First-principles data

crystal & symmetry & case & functional & remark & ¹⁷O principal hyperfine coupling constant (smallest in magnitude) [MHz] & principal component of A(¹⁷O) with the second-largest magnitude [MHz] & ¹⁷O A-tensor eigenvalue of largest magnitude [MHz] & core spin-polarisation contribution to A$_{iso}$(¹⁷O) [MHz] \\
\hline
m-hafnium(IV) oxide & - & $\mathrm{Ni_{i}}$ center, charge +1, spin 1/2, about Ci symmetry, nucleus: O with 1 Ni at 1.99 Å and 3 Hf at 2.11 to 2.16 Å, 1.99 Å from the atom with the most spin, mean of 2 alike & HSE06 hybrid DFT & - & -26.4 & -26.5 & -47.6 & 4.66 \\
baddeleyite (zirconium(IV) oxide) & - & $\mathrm{As_{Zr}}$ center, charge 0, spin 1/2, about C1 symmetry, nucleus: O with 3 Zr at 2.10 to 2.18 Å, 2.62 Å from the atom with the most spin & HSE06 hybrid DFT & this charge is never the stable one & -29.2 & -29.3 & -67.3 & 10.3 \\
corundum (aluminum(III) oxide) & - & $\mathrm{Vac_{Al}}$ center, charge -2, spin 1/2, about C1 symmetry, nucleus: O with 4 Al at 1.86 to 2.04 Å, 2.5 Å from the atom with the most spin & HSE06 hybrid DFT & - & 2.30 & 2.41 & -53.4 & 15.3 \\
alpha-quartz SiO2 & P3221 & interstitial Fe, charge +2, spin 2, about C1 symmetry, nucleus: O with 2 Si at 1.64 to 1.68 Å and 1 Fe at 2.31 Å, 2.31 Å from the atom with the most spin & HSE06 hybrid DFT & - & -6.77 & -7.03 & -11.8 & 0.64 \\
rutile TiO2 & P42/mnm & vacancy of O, charge 0, spin 1, about C1 symmetry, nucleus: O with 3 Ti at 1.87 to 2.00 Å, 4.04 Å from the atom with the most spin & HSE06 hybrid DFT & - & 0.23 & 4.42 & 6.01 & -0.79 \\
InGaZnO$_4$ (indium gallium zinc oxide) & P2/m & $\mathrm{Au_{Ga}}$ center, Ga and Zn ordered in rows, charge +1, spin 1/2, about Cs symmetry, nucleus: O with 1 Ga at 1.85 Å, 1 Au at 1.99 Å and 1 Zn at 2.04 Å, 3.42 Å from the atom with the most spin, mean of 2 alike & HSE06 hybrid DFT & - & 5.69 & 7.61 & -22.6 & 7.21 \\
ordered Hf$_{0.5}$Zr$_{0.5}$O$_2$ & Pc & $\mathrm{Vac_{O}}$-$\mathrm{Vac_{O}}$ complex, polar orthorhombic phase, Hf and Zr in alternate (001) planes, charge -1, spin 1/2, on the O site with 2 Hf and 2 Zr at a mean 2.19 Å and the O site with 2 Hf and 2 Zr at a mean 2.19 Å, about C1 symmetry, nucleus: O with 2 Zr at 2.02 to 2.19 Å and 1 Hf at 2.09 Å, 3.6 Å from the atom with the most spin & HSE06 hybrid DFT & this charge is never the stable one & -6.56 & -6.68 & -11.6 & 1.08 \\